First-principles data

We ran hybrid DFT (HSE06) on BaH2S8 in P-1, #2 and found that its calculated least direct gap is 3.15 eV and its calculated band gap with spin-orbit coupling is 2.95 eV.
We ran DFT (r2SCAN) on LaAu4Sn6 in I-42m and found that its absorption of a small sphere in water (400 to 700 nm) is 11 μm²/μm³ and its absorption of a small sphere in water (700 to 1350 nm) is 3.2 μm²/μm³.